With r²SCAN+SOC, we obtain for neutral Ti_Ge in Ti6Ge2Si in P31m (54-site supercell) a density of electronic states g(E) within roughly 0.4 eV on either side of the Fermi level of 0.671 states/eV per atom.
Calculations on P_N in W3Ni2N in P4_132 (site fraction 1/4) with DFT (PBEsol) yield a density of electronic states g(E) within roughly 0.4 eV on either side of the Fermi level of 0.609 states/eV per atom.